DFT results

Formula  Space group  Case  Functional  Remark  Isotropic part of the ¹⁹⁷Au hyperfine tensor [MHz]  ¹⁹⁷Au anisotropic hyperfine coupling b (A∥ = a + 2b) [MHz]
diamond cubic silicon  Fd-3m, cubic  gold substitutional paired with fluorine in an interstitial position (Au_{Si}–F_{i}), charge -1, spin 1/2, about Cs symmetry, nucleus: Au with 3 Si at 2.34 to 2.43 Å and 1 F at 2.47 Å, part of the defect, 2.43 Å from the atom with the most spin  PBEsol on HSE06 geometries  transition-metal guests' couplings missed their lab check; a mean over unlike nuclei or directions; sensitive to the k-mesh; the orbital term is left out, and may be large  -9.05  12.6